Simulation summary

Compound  Space group  Functional  Remark  Result
pyrite-type SiN$_{2}$  -  GFN1-xTB (tight binding)  -  hole effective mass m$_{h}$* harmonically averaged over directions 1.216 mₑ
La2Si2O7  C2/m  DFT-r2SCAN  doubtful  hole effective mass m$_{h}$* harmonically averaged over directions 2.310 mₑ
BaSi$_{7}$P$_{10}$  P1  DFT-r2SCAN  -  hole effective mass m$_{h}$* harmonically averaged over directions 1.239 mₑ
SnF$_{4}$  C2/c  HSE06+D3  doubtful  hole effective mass m$_{h}$* harmonically averaged over directions 2.627 mₑ
SrGeTe2  P4/mmm  TASK  -  hole effective mass m$_{h}$* harmonically averaged over directions 0.108 mₑ
CO$_{2}$  Pbcn  r2SCAN+D3(BJ)  doubtful  hole effective mass m$_{h}$* harmonically averaged over directions 3.276 mₑ
Zr$_{4}$N$_{4}$BrClI$_{2}$  Aem2  r2SCAN+D3(BJ)  -  hole effective mass m$_{h}$* harmonically averaged over directions 0.778 mₑ; relative energy E$_{rel}$ (reference: Fmm2 ordering) -7.038 meV/atom
Pb4SSe2Te  F222  MS1  doubtful  hole effective mass m$_{h}$* harmonically averaged over directions 0.103 mₑ